First-principles data

We ran transition-state theory on optB88-vdW//r2SCAN+rVV10 on the reaction [C4H9S]* + Hf(MeCp)2Me(OMe) → Me* + [C4H9S]Hf(MeCp)2(OMe) (Hf(MeCp)2Me(OMe) = methoxo(methyl)bis(methylcyclopentadienyl)hafnium) at a full inhibitor layer of butanethiol (bound by BuSH → C4H9S* + ½ H2; 6.1 per nm²), less one molecule per cell, on bare W(110) (1.48 nm² cell, gas at 10 Pa) (remark: not checked against measurements; from a constrained structure, not a true saddle; the final products' energy is unknown; the reference layer relaxed to a lower form; with estimated vibrations) and found that its log10(r_net / s⁻¹) per site at 150 °C, competing reactions neglected is -58.4, its log10(r_net / s⁻¹) per site at 250 °C, competing reactions neglected is -48.2 and its log10(r_net / s⁻¹) per site at 350 °C, competing reactions neglected is -41.3.
We ran rev-vdW-DF2//r2SCAN+rVV10 on a full inhibitor layer of isopropanol (bound by iPrOH → C3H7O* + ½ H2) on clean Cu(111) (1.48 nm² supercell, coverage of 3.4 molecules/nm²) (remark: r2SCAN+rVV10 missed its lab check on layers' densities and losses) and found that its mean reaction energy per molecule is -0.36 eV.
We ran optB88-vdW//r2SCAN+rVV10 on the reaction [C2H5S]* + Hf(NMe2)4 → NMe2* + [C2H5S]Hf(NMe2)3 (Hf(NMe2)4 = tetrakis(dimethylamido)hafnium) at a full inhibitor layer of diethyl disulfide (bound by Et2S2 → 2 C2H5S*; 2.5 per nm²), less one molecule per cell, on bare Ru(0001) (1.57 nm² cell) (remark: not checked against measurements) and found that its reaction energy before product desorption, relative to the separated reactants is -0.38 eV.
When the reaction Ru(EtCp)2 → Ru(EtCp)* + EtCp* (Ru(EtCp)2 = bis(ethylcyclopentadienyl)ruthenium) on hydroxylated m-HfO2(-111) (2.3 terminal OH/nm², 2.3 bridging OH/nm²) (1.31 nm² surface unit cell) is calculated with optB88-vdW//r2SCAN+rVV10 (remark: not checked against measurements), the adsorbed-product state energy with respect to the isolated reactants (with annealing of the surface) is 0.65 eV.
When the reaction O-[C10H23Si]* + HfCp(NMe2)3 → O-Hf(C5H5)(NMe2)2* + [C10H23Si]NMe2 (HfCp(NMe2)3 = (cyclopentadienyl)tris(dimethylamido)hafnium) at a full inhibitor layer of (dimethylamino)dimethyl(octyl)silane (bound by SiMe2(nOct)(NMe2) + H* → SiC10H23* + C2H7N; 2.8 per nm²), less one molecule per cell, on a-SiO2 with an OH site density of 4.1 sites/nm² (1.45 nm² surface unit cell, gas-phase pressure of 10 Pa) is calculated with transition-state theory on r2SCAN+rVV10 (remark: not checked against measurements; one patch of a glass that a learned potential made; the reference layer relaxed to a lower form; the slab has a lower form; with estimated vibrations), the log₁₀ of the Arrhenius prefactor for the surface reaction starting from the adsorbed state, in s⁻¹, at 250 °C is 9.3 and the log k (base 10, k in s⁻¹) for the surface reaction from the adsorbed state at 250 °C is -17.8.
When the reaction Ru(tmm)(CO)3 → Ru(tmm)(CO)2* + CO* (Ru(tmm)(CO)3 = tricarbonyl(trimethylenemethane)ruthenium) at a full inhibitor layer of p-toluidine (bound by toluidine → C7H8N* + ½ H2; 5.6 per nm²), less one molecule per cell, on TiN (100), bare (1.78 nm² surface unit cell, gas-phase pressure of 10 Pa) is calculated with transition-state theory on r2SCAN+rVV10 (remark: not checked against measurements; from a constrained structure, not a true saddle; with estimated vibrations), the log10 of the reaction probability per surface collision at 250 °C is -46.8.